{"compound": "(0001) beta-Si3N4 surface", "system": "4.4 Å film", "measured": "bulk Si3N4 (amorphous): band gap 5.0 eV (approximate value)", "method": "HSE06@PBE", "theoretical band gap [eV]": 2.6}
{"compound": "IrO2", "system": "(001)-oriented slab, about 10 Å thick, with Sn for the outermost Ir", "method": "DFT (PBEsol)", "remark": "doubtful", "vertical distance between the top and bottom atoms [Å]": 8.105}
{"compound": "ordered W0.5Mo0.5O3", "space_group": "P4/nmm", "system": "F dopant on an O site (F_{O}) (next to 1 Mo), 1 in 24", "method": "DFT (PBEsol)", "lattice parameter a [Å]": 5.316, "c-axis length [Å]": 7.829, "average distance from the dopant site to its nearest neighbor [Å]": 1.995, "ΔV/V (per-atom volumes) [%]": -0.798}
{"compound": "ordered ZrNCl0.5Br0.5", "space_group": "R3m", "system": "freestanding sheet, 2 layers", "method": "DFT-LDA", "remark": "doubtful", "IP [eV]": 6.0}